## near-interfacial V_O in an amorphous Al2O3/In3GaZn2O8 bilayer, both layers amorphous, 2.0 Å into the amorphous Al2O3 from interface 1, at a site bonded to 2 Al + 1 In, Fermi level at the VBM of amorphous In3GaZn2O8, against O2 molecules
HISS results
remark: one site in one model; a nearby site is lower; a lower state of another sort isn't counted; a lower structure may be missing; not checked against measurements
E^f (q = +2): -1.72 eV

## OSiO/Rh(211)
rev-vdW-DF2 results
remark: this method missed its lab check
formation energy w.r.t. H2O(g) + SiH4(g) + H2(g): -2.80 eV

## adsorbed COOH on Mo(110) with preadsorbed Cl at 8.9 atoms/nm², 1.12 nm² cell
rev-vdW-DF2 results
remark: this method missed its lab check on clean surfaces; the layer rearranges into a higher form than its reference, and a lower one may exist
formation energy w.r.t. H2O(g) + CH4(g) + H2(g): 2.06 eV
weakening of adsorption relative to the clean surface (positive if weaker): 1.51 eV

## Co(CH3C(O)CHC(CH2)O)(acac) adsorbed on Si-terminated CoSi2(111), acac: acetylacetonate
rev-vdW-DF2 results
remark: this method missed its lab check
ΔE_form (ref. Co(s), CH4(g), H2O(g), H2(g)): 9.33 eV

## NCCN/Ru(0001)
optB88-vdW//rev-vdW-DF2 results
remark: the same calculation in rev-vdW-DF2 missed its lab check
formation energy w.r.t. NH3(g) + CH4(g) + H2(g): 4.47 eV

## CH2CNHC adsorbed on Ni(111)
r²SCAN+rVV10//rev-vdW-DF2 results
remark: the same calculation in rev-vdW-DF2 missed its lab check
formation energy w.r.t. CH4(g) + NH3(g) + H2(g): 4.80 eV

## CH2OH adsorbed on Si-terminated PtSi(011) (axes b < a < c)
optB88-vdW//rev-vdW-DF2 results
remark: the same calculation in rev-vdW-DF2 missed its lab check
formation energy w.r.t. CH4(g) + H2O(g) + H2(g): 0.48 eV

## an interstitial N2 molecule in amorphous InGaZnO4, at a site beside a void where it rests at charge 0 as an N2 molecule, with N bonded to In at 2.54 Å, and N bonded to no metal, Fermi level at the conduction band minimum, against N2 gas
DD-PBE0 results
remark: a learned potential made the glass; not checked against measurements; without dispersion; one site in one model
defect formation energy E^f[X^q] for q = 0: 1.57 eV

## cyclic fragment cyclo[C(CH)CCCHCH] on the Si-terminated IrSi(011) slab (cell axes b < a < c)
RPBE//rev-vdW-DF2 results
remark: the same calculation in rev-vdW-DF2 missed its lab check
ΔE_form (ref. CH4(g) and H2(g)): 9.03 eV

## CCHCHCCCHO/Ir(211)
r²SCAN+rVV10//rev-vdW-DF2 results
remark: the same calculation in rev-vdW-DF2 missed its lab check
formation energy w.r.t. CH4(g) + H2O(g) + H2(g): 6.67 eV

## CH2CN/Cu(111)
optB88-vdW//rev-vdW-DF2 results
remark: the same calculation in rev-vdW-DF2 missed its lab check
formation energy w.r.t. CH4(g) + NH3(g) + H2(g): 3.56 eV

## H atom adsorbed on the Si-terminated TaSi2(10-12) surface
r²SCAN+rVV10//rev-vdW-DF2 results
remark: the same calculation in rev-vdW-DF2 missed its lab check
formation energy w.r.t. H2 gas: -0.46 eV

## N on O's site in amorphous In-Ga-Zn oxide (In:Ga:Zn = 4:1:1), at an O site originally bonded to Ga at 2.07 Å, In at 2.18 Å, In at 2.19 Å, In at 2.20 Å, Fermi level at the conduction band minimum, against ½N2 and ½O2
HSE06 results
remark: a learned potential made the glass; not checked against measurements, and a related check on crystals missed; a single hole may be bound too weakly; one site in one model
defect formation energy E^f[X^q] for q = 0: 4.98 eV

## SiH2SiH2 on the Ni/Si-terminated NiSi(010) surface (b < a < c setting)
r²SCAN+rVV10//rev-vdW-DF2 results
remark: the same calculation in rev-vdW-DF2 missed its lab check; some starts fell apart, so it may be short-lived
ΔE_form (ref. SiH4(g) and H2(g)): -1.69 eV

## MoO2(HCl)(NH2)Cl on β-Mo2N(001) with both Mo and N atoms in the terminating layer
rev-vdW-DF2 results
remark: this method missed its lab check; some starts fell apart, so it may be short-lived
formation energy with Mo(s), HCl(g), NH3(g), H2O(g) and H2(g) as reference species: -5.81 eV

## intact O2 molecule in the interstitial space of amorphous In–Ga–Zn oxide (In/Ga/Zn = 2/3/1), at a site beside a void where it rests at charge 0 as a triplet O2 molecule, with O bonded to no metal, and O bonded to no metal, Fermi level at the conduction band minimum, against O2 gas
r2SCAN results
remark: a learned potential made the glass; not checked against measurements, and a related check on crystals missed; without dispersion; one site in one model
defect formation energy E^f[X^q] for q = 0: 0.81 eV
defect formation energy E^f[X^q] for q = -1: 0.47 eV
defect formation energy E^f[X^q] for q = -2: 0.02 eV